DFT results

At the BEEF-vdW level, CaCu2P2(100) (space group P4/nmm) (7.9 Å thin film) (remark: doubtful: it includes the strain energy of another functional's geometry) shows a surface formation energy of 0.8 J/m².
According to PET-OMAD-S (machine-learned potential), the V_S (q = 0) defect (site 3 of 3) in ordered GeS0.375Se0.5Te0.125 (space group Pm) (32-atom supercell, referenced to the pure elements) (remark: doubtful: it includes the strain energy of another functional's geometry) has an E_form of 2.3 eV.
According to SCAN+rVV10, the V_Fe (q = 0) defect in Al2Fe (space group Fd-3m) (24-atom host supercell, Al-rich regime) (remark: doubtful: it includes the strain energy of another functional's geometry) has an E_form of -0.4 eV.
According to optB88-vdW, the Rb_i (q = 0) defect in Br4RbSTa (space group C2) (supercell of 28 atoms) has a total spin magnetic moment of the cell of 1 μ_B and a largest local magnetic moment (spin contribution) of 0.316 μ_B.
According to BEEF-vdW, Co4Pd(10-11) (space group P-3m1) (8.8 Å thin film) (remark: doubtful: it includes the strain energy of another functional's geometry) has a surface formation energy of 2.0 J/m².
According to PBEsol, the Sb_Bi defect in BFO (space group R-3) (substituted fraction x = 1/8) has a ΔE_sub of -0.4 eV.
According to PBEsol, Ag substituting for Mg in MgZnSe2 (space group I-42d) (1 in 8) (remark: doubtful) has a total spin magnetic moment of the cell of 0.315 μ_B and a largest local magnetic moment (spin contribution) of 0.052 μ_B.
At the vdW-DF3-opt1 level, the (11-20) surface of SrZn2In (space group R3m) (8.8 Å film) (remark: doubtful) shows a D(E) averaged from about 0.2 eV below to about 0.2 eV above E_F of 0.607 states/eV per atom.